DFT results

[rVV10] CuAgS2C2O6F6 (R3, no. 146) (remark: doubtful: the cell and its end members may not have kept one structure): enthalpy of mixing ΔH_mix from the R-3 end members AgSCO3F3 and CuSCO3F3 = 1.996 meV atom⁻¹